First-principles data

crystal & symmetry & method & result \\
\hline
LaNiAgSn2 & P4/nmm & DFT (r2SCAN) & ε′(633 nm) 1.4; imaginary dielectric function ε2(633 nm) 15 \\
Sc4Cu2ZnGa & R-3m & DFT (r2SCAN) & magnitude of the Zn quadrupole coupling constant 0.179 MHz; max. NQR freq. (Zn) 0.054 MHz; Vzz(Ga) -0.05 ×10²¹ V/m²; (Vxx − Vyy)/Vzz at the Ga site 0.00; magnitude of the Ga quadrupole coupling constant 0.200 MHz; max. NQR freq. (Ga) 0.100 MHz \\
ordered TiBr0.5Cl1.5 & Pmn2_1 & r2SCAN+U+rVV10 shifted to the HSE06 gap & refractive index along the a axis at 589 nm 2.07; nb(589 nm) 2.00; nc(589 nm) 1.86 \\
PtB & R-3m & DFT (r2SCAN) & average Bader volume of Pt 17.5 Å^3; average Bader volume of B 5.8 Å^3 \\